Simulation summary

## orthorhombic GaO (Immm)
PBEsol results
volume per atom: 13 A^3/atom

## cubic TlCu4Ca (F-43m)
PBEsol results
remark: without LO-TO splitting
top zone-centre optical mode: 249 cm-1

## Pd2GaAl2 (P-3m1)
r2SCAN+D3(BJ) results
volume per atom: 16 A^3/atom

## NaBeAs (P63/mmc)
BEEF-vdW results
ΔE_f: -0.4 eV atom⁻¹

## hexagonal NbWS2Se2 (P-6m2)
GFN1-xTB (tight binding) results
density of states within about 0.2 eV of the Fermi energy: 0.844 states/eV per atom

## K2YBiTe4 (P2/m)
v2-sregTM results
remark: doubtful
average electron effective mass: 0.25 m0

## rhombohedral RhNaS2 (R-3m)
r2SCAN results
volume per atom: 21 A^3/atom

## trigonal Sn2AgAu2 (P3m1)
BLYP results
remark: doubtful: it relaxed to a cell whose proportions differ from the given one's by over 8%
volume per atom: 26 A^3/atom